Calculated properties

CuMnS4 [P21/c] was studied in DFT-r2SCAN, where its states at the Fermi level per eV per atom of its element (Cu 3d) equals 0.40, its states at the Fermi level per eV per atom of its element (Mn 3d) equals 0.22 and its states at the Fermi level per eV per atom of its element (S 3p) equals 0.26.
Within r2SCAN + spin-orbit coupling, KNaZnH4 [No. 11] is found to have a r2SCAN gap with the coupling of 4.67 eV.